When Al diffusion along the coincidence interface of Ru(0001) with Ta-terminated WC-type TaN(0001) (matched at 16:13 surface cells, rotated by 13.9°, TaN strained by 2.2% and 2.2%) is calculated with RPBE (remark: the same calculation in r2SCAN missed its lab check; an idealized interface), the migration barrier of the Al_Ru–V_Ru complex in the [2-1-10] direction is 2.19 eV and the migration barrier of the Al_Ru–V_Ru complex in the [01-10] direction is 2.19 eV.